DFT results

Task: estimate the HISS result for near-interfacial V_O in an amorphous Al2O3/InGaZnO4 bilayer, both layers amorphous (at a depth of 2.5 Å in amorphous InGaZnO4 from interface 2) (remark: one site in one model; shallow levels aren't counted; a nearby site is lower; a lower state of another sort isn't counted; a lower structure may be missing).
Answer: stable charge with the Fermi level at the VBM of amorphous InGaZnO4 2 e and stable charge with the Fermi level at the CBM of amorphous InGaZnO4 0.00 e

Task: estimate the TASK result for V_O + 2 F near the a-SiO2/a-InGaZnO4 interface (at a depth of 5.6 Å in amorphous SiO2 from interface 1) (remark: one site in one model; shallow levels aren't counted).
Answer: stable charge with the Fermi level at the VBM of amorphous InGaZnO4 1 e and stable charge with the Fermi level at the CBM of amorphous InGaZnO4 0.00 e